First-principles data

Task: estimate the r2SCAN+rVV10 result for C14H20AuNS (P-1).
Answer: enthalpy of formation -0.06 eV atom⁻¹

Q: What does DFT (r2SCAN) give for BaNiSn (P2_1/c)?
A: The enthalpy of formation is -0.50 eV atom⁻¹.

Task: estimate the DFT (r2SCAN) result for Sc5BS4 (I4/m).
Answer: enthalpy of formation -1.87 eV atom⁻¹

Q: What does r2SCAN+rVV10 give for Sr10As4O3 (I4/mmm)?
A: The enthalpy of formation is -1.78 eV atom⁻¹.

Q: What does DFT (r2SCAN) give for PtCu2Au (Pmmm)?
A: The enthalpy of formation is -0.13 eV atom⁻¹.

Q: What does DFT (r2SCAN) give for CeNpS4 (P4/mmm)?
A: The enthalpy of formation is -1.94 eV atom⁻¹.

Task: estimate the DFT (r2SCAN) result for Sr2MgIn (P4/mmm).
Answer: enthalpy of formation -0.32 eV atom⁻¹

Q: What does DFT (r2SCAN) give for Mg4PdAu5 (C2/m)?
A: The enthalpy of formation is -0.55 eV atom⁻¹.

Q: What does r2SCAN+rVV10 give for Cs2Sc2TeSe3 (P3m1)?
A: The enthalpy of formation is -1.76 eV atom⁻¹.

Task: estimate the DFT (r2SCAN) result for La3Ni6Zn2 (Im-3m).
Answer: enthalpy of formation -0.31 eV atom⁻¹

Task: estimate the r2SCAN+U+rVV10 result for Tl4Mn3Cl10 (I4/mmm).
Answer: enthalpy of formation -1.43 eV atom⁻¹

Task: estimate the DFT (r2SCAN) result for Cu2CoGa (P4/mmm).
Answer: enthalpy of formation -0.05 eV atom⁻¹

Q: What does DFT (r2SCAN) give for Ni15CuSn4 (P4/mmm)?
A: The enthalpy of formation is -0.08 eV atom⁻¹.

Task: estimate the DFT (r2SCAN) result for Ag2Zn4Ga5 (C2/m).
Answer: enthalpy of formation 0.08 eV atom⁻¹

Q: What does DFT (r2SCAN) give for AgIn3Sn2 (Cmmm)?
A: The enthalpy of formation is 0.10 eV atom⁻¹.

Q: What does r2SCAN+rVV10 give for FrAlS2 (C2/c)?
A: The enthalpy of formation is -1.53 eV atom⁻¹.

Q: What does DFT (r2SCAN) give for Rh3B (Cmcm)?
A: The enthalpy of formation is -0.22 eV atom⁻¹.

Q: What does r2SCAN+U give for K4PuO5 (P-1)?
A: The enthalpy of formation is -2.19 eV atom⁻¹.

Q: What does DFT (r2SCAN) give for TaAuAl (P4/nmm)?
A: The enthalpy of formation is -0.26 eV atom⁻¹.

Q: What does DFT (r2SCAN) give for HfTi2Au6 (C2/m)?
A: The enthalpy of formation is -0.44 eV atom⁻¹.

Task: estimate the DFT (r2SCAN) result for PbCu2(SeO3)3 (P-1).
Answer: enthalpy of formation -0.90 eV atom⁻¹

Q: What does r2SCAN+rVV10 give for In7Sn2Bi3 (P2/m)?
A: The enthalpy of formation is 0.08 eV atom⁻¹.

Q: What does DFT (r2SCAN) give for K4AgCu3F12 (Im-3m)?
A: The enthalpy of formation is -2.31 eV atom⁻¹.

Task: estimate the DFT (r2SCAN) result for TaNb14Pd (Cmmm).
Answer: enthalpy of formation -0.04 eV atom⁻¹